When As-site Ga in cubic Ag3AsO4 [P-43n] (1 out of 4) is calculated with MS1, the density of states within about 0.4 eV of the Fermi energy is 0.428 states/eV per atom.
We ran HSEsol on Nb-site Cu in 1T-NbS2 (1 out of 9) and found that its density of states within about 0.4 eV of the Fermi energy is 0.335 states/eV per atom.
When ScSn2Ge [Cmcm] is calculated with PET-MAD-S 1.6 (machine-learned potential), the Debye temperature from elastic constants is 260.3 K.
When the (11-20) surface of Ba3Ca [P-6m2] (8.4 Å film) is calculated with vdW-DF3-opt2 (remark: doubtful: a label or description may not fit the structure that was computed), the density of states within about 0.2 eV of the Fermi energy is 1.605 states/eV per atom.
We ran rMS-RPBEl on orthorhombic intermetallic CoNi3Al3(100) [Imm2] (6.6 Å slab) and found that its spin polarisation of the electronic states near the Fermi level is -34.57 % and its maximum local spin moment is 1.811 μB.
We ran r2SCAN+SOC on a neutral Au vacancy in tetragonal intermetallic LaPdAuSn2 [P4/nmm] (30-atom simulation cell) and found that its density of states within about 0.4 eV of the Fermi energy is 0.437 states/eV per atom.
When the (010) surface of ZrGeO4 [P21/c] (7.0 Å film) is calculated with PBEsol, the surface formation energy is 1.14 J/m^2.
We ran r²SCAN on monoclinic intermetallic BaSr2Zn [C2/m] and found that its lattice parameter a is 8.157 Å, its cell length b is 8.162 Å and its lattice constant c is 11.38 Å.
We ran r2SCAN+SOC on a (110)-oriented surface of monoclinic PtPd8As2 (platinum palladium arsenide) [C2/m] (3.8 Å slab) and found that its work function φ is 4.70 eV.
We ran rSCAN on orthorhombic ZnGeSbP [I212121] and found that its calculated VBM–CBM gap is 0.34 eV.
We ran HSE06 on Se-site Br (3-fold site) in a sheet of As2Se3 (1 out of 27) and found that its work function φ is 4.80 eV.
When γ′-TiCo3 is calculated with LDA, the net spin moment is 0.16 μB/atom.
When Ge-site Ga (5-fold site) in tetragonal LaCoGe3 (lanthanum cobalt germanide) [I4mm] (1 out of 15) is calculated with PBEsol, the density of states within about 0.4 eV of the Fermi energy is 0.386 states/eV per atom.
We ran MS1 on tetragonal ordered Mg0.6Hg0.4Se [I-4m2] and found that its electron effective mass m* is 0.14 m_e.
We ran PBEsol on rhombohedral intermetallic PdNi7(11-20) [R-3m] (5.0 Å slab) and found that its net spin moment is 0.67 μB/atom.
When monoclinic intermetallic InSn3Bi [P21/m] is calculated with MS-PBEl, the calculated VBM–CBM gap is 0.00 eV.
We ran LDA on monoclinic Ti4TaGe3 (titanium tantalum germanide) [C2/c] and found that its density of states within about 0.4 eV of the Fermi energy is 0.872 states/eV per atom.
We ran r²SCAN on tetragonal Cd2HgSSe2(100) [I-4m2] (4.3 Å slab) and found that its conduction band minimum below the vacuum level is 3.86 eV.
We ran r²SCAN on the (010) surface of Zr2TiN [Immm] (4.1 Å film) and found that its work function φ is 3.15 eV.
We ran rMS-RPBEl on cubic intermetallic Cu3Sn [Pm-3m] and found that its calculated VBM–CBM gap is 0.00 eV. When Cu3Sn (phase not stated) is measured, the band gap is 0 eV (a metal, no gap).
We ran PBEsol on trigonal intermetallic Ba2SrAg6 [P-31m] and found that its density of states within about 0.4 eV of the Fermi energy is 0.403 states/eV per atom.
We ran MGGAC on tetragonal intermetallic SrAl12 [I4/mmm] and found that its density of states within about 0.4 eV of the Fermi energy is 0.375 states/eV per atom.
When a neutral interstitial O atom in cubic Cs2InCrBr6 (cesium indium chromium bromide) [Fm-3m] (30-atom cell, chemical potentials of the pure elements) is calculated with PBEsol (remark: not the ground state), the formation energy E_f is -0.13 eV.
We ran optPBE-vdW on Ni-site Pd in tetragonal intermetallic Nb2PtNi [P4/mmm] (1 out of 8) and found that its density of states within about 0.4 eV of the Fermi energy is 0.750 states/eV per atom.
We ran SevenNet-l3i5 (machine-learned potential) on O-site S in monoclinic BaH4O2Br2 [C2/c] (1 out of 16) and found that its ΔE_sub is 3.19 eV.
We ran r²SCAN on a (100)-oriented surface of tetragonal Na2CdTiO4 (sodium cadmium titanium oxide) [I-4] (12.7 Å slab) and found that its conduction band minimum below the vacuum level is 3.26 eV.
When tetragonal CaRhSiN(100) [P4/nmm] (5.8 Å slab) is calculated with PBEsol+DMFT, the largest persistent d-electron local moment in the paramagnet is 0.015 μB and the maximum instantaneous local moment of a d shell is 1.027 μB.
When hexagonal intermetallic FeCoPt(11-20) [P-6m2] (6.1 Å slab) is calculated with r²SCAN, the average nearest-neighbor distance is 2.445 Å, the slab thickness d between the centres of the outermost atoms is 4.183 Å and the smallest interatomic separation is 2.343 Å.
We ran PBEsol on a (100)-oriented surface of tetragonal ZrFe4Si2 (zirconium iron silicide) [P42/mnm] (3.4 Å slab) and found that its surface formation energy is 2.80 J/m^2.
When tetragonal Rb2MgMnF6 (rubidium magnesium manganese fluoride) [P4/mmm] is calculated with rSCAN (remark: not the ground state; doubtful: it includes the strain energy of another functional's geometry), the formation energy per atom is -3.30 eV per atom.
When a (0001)-oriented surface of rhombohedral La2Se3 (lanthanum selenide) [R-3c] (9.8 Å slab) is calculated with HSE06, the ionization energy is 7.39 eV.
We ran r²SCAN on a neutral Ca vacancy in cubic Ca2Sb2O7 [Fd-3m] (44-atom cell, chemical potentials of the pure elements) and found that its formation energy E_f is 9.19 eV.